Calculated properties

one cesium atom on an unsupported 1H-WSe₂ monolayer with two neighbouring selenium vacancies on the upper side, at the transition state for passing through by r2SCAN+rVV10 => height relative to the layer mid-plane (negative below) -1.36 angstrom, Bader charge of Cs 0.57 e, Hirshfeld spin population of Cs, N↑ − N↓ 0.01 μB, total magnetic moment 1 μB, r_min(Cs–Se) 2.72 angstrom, r_min(Cs–W) 2.73 angstrom
one Pb atom on suspended single-layer 1H-MoSe₂ with one O substituting for Se on the upper side, at the transition state for passing through by r2SCAN+rVV10 => height relative to the layer mid-plane (negative below) -1.67 angstrom, Bader charge of Pb 0.66 e, Hirshfeld spin population of Pb, N↑ − N↓ 0.17 μB, total magnetic moment 0.0 μB, r_min(Pb–Se) 2.52 angstrom, r_min(Pb–Mo) 2.72 angstrom